{"formula": "O", "sg": "P42/mnm, tetragonal", "case": "under 4 GPa", "xc": "DFT-LDA", "max. atomic spin moment m_s [μB]": 0.529}
{"formula": "Sm2CrMoO8", "sg": "I-4m2, tetragonal", "xc": "MACE-MPA-0 (machine-learned potential)", "volume per atom [Å3/atom]": 15.3}
{"formula": "Rh3Ni3Ru2Al8", "sg": "P4mm, tetragonal", "xc": "DFT (PBEsol)", "density of states within about 0.4 eV of the Fermi energy [states/eV per atom]": 0.309, "VRH shear modulus G [GPa]": 106.9, "Hill-averaged Young's modulus [GPa]": 272.1, "energy measured from that of the P4/mmm ordering with an unlike-pair fraction of 50% [meV per atom]": -7.425, "Poisson's ratio (Hill)": 0.273, "speed of sound (longitudinal, polycrystalline) [km s⁻¹]": 6.789}
{"formula": "Sn6S5", "sg": "C2/m, monoclinic", "xc": "PET-OMat-S (machine-learned potential)", "B_0 [GPa]": 34}
{"formula": "alpha-NbO2", "xc": "DFT (PBEsol)", "m_h* (harmonic average over directions) [mₑ]": 2.050}
{"formula": "Y2PdMn3Sn4", "sg": "P-4m2, tetragonal", "xc": "HSE06 hybrid DFT", "volume per atom [Å3/atom]": 23.3}
{"formula": "Ba6TiO8", "sg": "Fm-3m, cubic", "xc": "SevenNet-l3i5 (machine-learned potential)", "speed of sound (longitudinal, polycrystalline) [km s⁻¹]": 4.863, "polycrystalline shear wave velocity [km s⁻¹]": 2.741, "Debye characteristic temperature from elastic data [K]": 329.0}
{"formula": "KNaNpCl6", "sg": "Cm, monoclinic", "xc": "r2SCAN meta-GGA", "net spin moment [μB/atom]": 0.33}
{"formula": "ZrS3", "sg": "P21/m, monoclinic", "case": "[001] axis strained uniaxially by -2.25%", "xc": "r²SCAN+D3(BJ)", "calculated band gap [eV]": 1.48, "experimental value": "unstrained ZrS3 (ZrSe3 type, P21/m): optical gap = 2.08 eV (single crystal, indirect exciton gap, E perpendicular to b, optical absorption)"}
{"formula": "ordered Ga0.5Al0.5Sb", "sg": "P3m1, trigonal", "xc": "r²SCAN+SOC", "m_h* (harmonic average over directions) [mₑ]": 0.109}
{"formula": "Na4C4P3N", "sg": "Fmm2", "case": "C2 order", "xc": "r2SCAN meta-GGA", "volume per atom [Å3/atom]": 21.3}
{"formula": "RuCoIr6", "sg": "P4/mmm", "case": "at 2.5 GPa", "xc": "MACE-MPA-0 (machine-learned potential)", "volume per atom [Å3/atom]": 13.9}
{"formula": "Ag5Si", "sg": "Amm2, orthorhombic", "xc": "SCC-DFTB (tight binding)", "calculated band gap [eV]": 0.00}
{"formula": "Cd5ZnS2Te4", "sg": "P3m1, trigonal", "xc": "PET-MAD-S 1.6 (machine-learned potential)", "volume per atom [Å3/atom]": 30.6}
{"formula": "NbS2", "sg": "C2/m, monoclinic", "xc": "PBEsol+DMFT", "maximum long-time d-shell magnetic moment in the paramagnetic phase [μB]": 0.149, "highest instantaneous on-site magnetic moment of the d electrons [μB]": 1.674, "m*/m_band": 1.115}
{"formula": "Ti3Ru2Tl3", "sg": "P-62m, hexagonal", "xc": "MACE-MPA-0 (machine-learned potential)", "lowest zone-centre optic mode frequency (negative when imaginary) [cm-1]": 48.93}